Computed values

The reaction Ru(CO)3(tmm·H)* + H2 → RuH(CO)3* + tmm·H2 on β-Si3N4(0001) with 6.0 OH and 6.0 NH per nm², carrying the product of O-H* + Ru(tmm)(CO)3 → O-Ru(CO)3(tmm·H)* (1.50 nm² cell) was studied in r2SCAN+rVV10 (remark: the slab has a lower form), where its d(Ru–H) of the new bond in the product equals 1.62 angstrom.